Simulation summary

DFT-r2SCAN run on CdZn2S2Te (P3m1, no. 156) finished: lowest optical phonon at the zone centre (negative if imaginary) = 44.38 cm⁻¹, mean lattice thermal conductivity at 300 K = 8.146 W/(m K), lattice thermal conductivity across the c axis at 300 K = 8.334 W/(m K), lattice thermal conductivity along the c axis at 300 K = 7.770 W/(m K), mean lattice thermal conductivity at 300 K with a single isotope of each element = 8.416 W/(m K)